r²SCAN gives tetragonal Ti3Ru2Cu in P4/mmm a cell volume per atom of 14.4 Å3/atom. HSE12s gives a nitrogen substitutional on sulfur in hexagonal ordered Hf2Se0.5S0.5 in P-6m2 (1 in every 4 substituted) a density of electronic states g(E) within roughly 0.4 eV on either side of the Fermi level of 0.296 states/eV per atom. r2SCAN+SOC predicts that a neutral aluminum-on-yttrium antisite in tetragonal Y2NiAl8 in P4/mmm (supercell size: 33 atoms, reference: pure elements) has an E_form of 2.81 eV. rVV10 gives an antimony substitutional on tungsten in hexagonal ordered W0.25Mo0.75Se2 in P-6m2 (1 in every 4 substituted) a calculated HOMO-LUMO energy gap ΔE_HL of 0.000 eV. HISS predicts that the (010) facet of orthorhombic CaNi2P4 in Fddd (d_slab = 6.9 Å) has a work function of 3.93 eV. r2SCAN+SOC gives the (100) facet of tetragonal YRhBi2 in P4/nmm (d_slab = 11.3 Å) a surface energy per unit area of 0.62 J m-2. r2SCAN+SOC predicts that the (100) facet of tetragonal ThZn4 in I4/mmm (d_slab = 4.2 Å) has a surface energy per unit area of 1.34 J m-2. LDA predicts that the (100) surface of VTe4 in P4/mcc (19.1 Å film) has a calculated bandgap energy of 0.00 eV. HSE gives a lead substitutional on gallium in tetragonal LiGaI4 in I-4 (1 in every 5 substituted) a length of lattice vector a of 6.825 Å, a c of 11.52 Å, a ⟨d_NN⟩ (dopant site, 4-fold coordination) of 2.940 Å and a relative change in volume per atom of 4.155 %. HISS predicts that the (101) facet of tetragonal Ti2RuNi2Al5 in P4/mmm (d_slab = 11.4 Å) has a density of electronic states g(E) within roughly 0.2 eV on either side of the Fermi level of 0.350 states/eV per atom. HISS gives a neutral carbon-site vacancy in hexagonal Ta3NbC2N2 in P-6m2 (32-atom host supercell) a density of electronic states g(E) within roughly 0.4 eV on either side of the Fermi level of 0.358 states/eV per atom. BEEF-vdW predicts that a platinum substitutional on rhodium in CsCl-type RhAl (1 in every 16 substituted) has a ΔE_sub of 0.53 eV. r²SCAN predicts that an antimony substitutional on tin (site 2 of 5) in monoclinic Sn5Ge8Si in Cm (1 in every 15 substituted) has a ΔE_sub of 0.57 eV. r²SCAN gives a neutral nitrogen-site vacancy (5-fold site) in monoclinic Zr5N5O2 in C2/m (supercell size: 36 atoms, reference: pure elements) an E_form of 3.65 eV. r²SCAN gives a neutral potassium-site vacancy (site 2 of 2) in monoclinic CsRbK2Cl4 in P2/m (32-atom host supercell) an average outward relaxation of the first-neighbor shell around the defect of 0.170 Å and a largest displacement magnitude among host-lattice atoms of 0.189 Å. HSE gives the (010) facet of orthorhombic SrMgZn2F8 in Cmmm (d_slab = 10.6 Å) an E_vac − E_CBM of 2.43 eV. GGA-PBEsol gives the (100) facet of double perovskite Sr2IrCuO6 (d_slab = 5.3 Å) (remark: not the ground state) a maximum local spin moment of 0.000 μB. GGA-PBEsol predicts that a neutral Cu interstitial in K2AlH5 in P4/mmm (32-atom cell, from the pure elements) has an E_form of 2.19 eV. HSE gives a neutral cadmium-site vacancy (site 1 of 2) in monoclinic MgCd2Zn5O8 in Pm (supercell size: 32 atoms, reference: pure elements) (remark: doubtful: it includes the strain energy of another functional's geometry) an E_form of 5.15 eV. HSE predicts that an indium substitutional on antimony (3-fold site) in hexagonal KV3Sb5 in P6/mmm (1 in every 15 substituted) has a density of electronic states g(E) within roughly 0.4 eV on either side of the Fermi level of 0.438 states/eV per atom. r2SCAN+rVV10 predicts that the (110) facet of cubic Fr3FeF6 in Fm-3m (d_slab = 13.5 Å) has a total magnetic moment per atom of 0.50 Bohr magnetons per atom. r²SCAN predicts that orthorhombic Cs2PdTe2 in Immm has a formation energy from the elements of -0.98 eV/atom. PET-OMat-S (machine-learned potential) gives an arsenic substitutional on silicon in tetragonal Ir3NiSi2 in P-4m2 (1 in every 8 substituted) a ΔE_sub of 1.23 eV. LDA gives the (100) facet of monoclinic ordered AlP0.4As0.6 in C2 (d_slab = 4.4 Å) an ionization energy of 4.86 eV. GGA-PBEsol gives a fluorine substitutional on oxygen (next to 2 Mn and 1 W) in orthorhombic Mn2HfWO8 in Cmmm (1 in every 16 substituted) (remark: not the ground state) a ΔE_sub of -0.70 eV. HSE12s predicts that orthorhombic FePt2Mn in Cmmm has a total magnetic moment per atom of 2.15 Bohr magnetons per atom. GGA-PBEsol gives the (110) surface of MgZnS2 in I-42d (5.9 Å film) a surface energy per unit area of 0.60 J m-2. HSE predicts that the (010) facet of monoclinic Ti2W in P2_1/m (d_slab = 6.7 Å) has a work function of 4.53 eV. SOGGA11 predicts that a neutral rhodium-on-magnesium antisite in rhombohedral ordered Mg0.25Zn0.75Rh in R-3m (supercell size: 32 atoms, reference: pure elements) (remark: doubtful: it includes the strain energy of another functional's geometry) has an E_form of 1.30 eV. SevenNet-l3i5+D3(BJ) (machine-learned potential) gives the (100) facet of orthorhombic Ca2CdSb2 in Pnma (d_slab = 10.7 Å) a surface energy per unit area of 0.61 J m-2. TM gives the (100) facet of tetragonal NbNiSi2 in P4/nmm (d_slab = 3.5 Å) (remark: doubtful) a density of electronic states g(E) within roughly 0.2 eV on either side of the Fermi level of 0.600 states/eV per atom. GGA-PBEsol gives a neutral germanium-on-ruthenium antisite in tetragonal LaRu2GeP in I4mm (25-atom host supercell) a density of electronic states g(E) within roughly 0.4 eV on either side of the Fermi level of 0.529 states/eV per atom.